Simulation summary

Within HSE06 (partly with r2SCAN force constants) + T-matrix and Boltzmann transport, F(i) in α-GaN (charge -1, defect conc. 1E20 cm-3, w/o free-carrier scattering) (remark: the same calculation in r2SCAN missed its lab check on dopants that give free carriers; the defect's scattering is probably a little low) is found to have a κL (⊥ c, 300 K) of 169 W/(m K) and a lattice thermal conductivity along the c axis at 300 K of 162 W/(m K).

Ga(Si) in 4H-SiC (space group P6_3mc, No. 186) (4H polytype, Si(h) site, q = -1, no phonon-carrier scattering, defect concentration 1×10²⁰ cm⁻³, directionally averaged) was studied in r2SCAN + T-matrix and Boltzmann transport (remark: this method missed its lab check on dopants that give free carriers; the defect's scattering is probably a little low), where its lattice contribution to thermal conductivity at 300 K including boundary scattering with Lb = 20 nm equals 25.8 W/(m K), its lattice contribution to thermal conductivity at 300 K including boundary scattering with Lb = 100 nm equals 56.1 W/(m K) and its lattice contribution to thermal conductivity at 300 K including boundary scattering with Lb = 1000 nm equals 103 W/(m K).

Within HSE06 (partly with r2SCAN force constants) + T-matrix and Boltzmann transport, Se(N) in beta-Si3N4 (space group P6_3/m, No. 176) (N site at Wyckoff 2c (3-fold axis), q = +1, without phonon–carrier scattering, defect density 1e20 cm⁻³, orientational average) (remark: the same calculation in r2SCAN missed its lab check on dopants that give free carriers; the defect's scattering is probably a little low; this method makes the pure crystal's conductivity far too high) is found to have a LTC at 300 K with the defect modelled solely by changes in interatomic force constants of 130 W/(m K).

Interstitial H in rutile SnO2 (space group P42/mnm) (charge +1, no free-carrier scattering, 1e20 defects/cm³, averaged over directions) was studied in r2SCAN + T-matrix and Boltzmann transport (remark: this method missed its lab check on dopants that give free carriers; the defect's scattering is probably a little low), where its κL (300 K, massless defect, IFC perturbation only) equals 41.9 W/(m K).

Cr(Ga) in β-Ga2O3 (space group C2/m, No. 12) (octahedral Ga site, neutral charge state, 3 unpaired electrons, defect concentration 1 × 10²⁰ cm⁻³, directionally averaged) was studied in r2SCAN + T-matrix and Boltzmann transport (remark: this method missed its lab check; leaves out scattering by the defect's spin or reorientation), where its lattice contribution to thermal conductivity at 300 K including boundary scattering with Lb = 20 nm equals 5.98 W/(m K), its lattice contribution to thermal conductivity at 300 K including boundary scattering with Lb = 100 nm equals 9.89 W/(m K) and its lattice contribution to thermal conductivity at 300 K including boundary scattering with Lb = 1000 nm equals 15.1 W/(m K).

Within r2SCAN + T-matrix and Boltzmann transport, C(i) in w-AlN (q = +2, defect density 1×10²⁰ cm⁻³, without phonon-carrier scattering, orientational average) (remark: this method missed its lab check on dopants that give free carriers; the defect's scattering is probably a little low) is found to have a κL (300 K, massless defect, IFC perturbation only) of 120 W/(m K).

Ge(P) in zinc-blende AlP (charge -1, defect conc. 1E20 cm-3, w/o free-carrier scattering) was studied in HSE06 (partly with r2SCAN force constants) + T-matrix and Boltzmann transport (remark: the same calculation in r2SCAN missed its lab check on dopants that give free carriers; the defect's scattering is probably a little low), where its lattice contribution to thermal conductivity at 300 K including boundary scattering with Lb = 20 nm equals 11.3 W/(m K), its lattice contribution to thermal conductivity at 300 K including boundary scattering with Lb = 100 nm equals 23.0 W/(m K) and its lattice contribution to thermal conductivity at 300 K including boundary scattering with Lb = 1000 nm equals 39.6 W/(m K).

Within r2SCAN + T-matrix and Boltzmann transport, Mg(C) in diamond (C) (net charge: +1, unpaired electrons: 3, free-carrier scattering omitted) (remark: this method missed its lab check on dopants that give free carriers; leaves out scattering by the defect's spin or reorientation; rough, as it's largely extrapolated to long waves) is found to have a phonon thermal conductivity at 300 K and a defect density of 1 × 10²¹ cm⁻³ of 186 W/(m K).